Calculated properties

[DFT (PBEsol)] Cu [Fm-3m], adsorbed atomic F on the (111) surface, unreconstructed, with the B step (close-packed, with a triangular microfacet), on the vicinal (332) surface with terraces 11.7 Å wide, one F per 7.6 Å of step, with F at the step, bonded to 2 Cu of the step's edge (remark: converged only to about 0.04 eV): work function change relative to the clean surface = 0.49 eV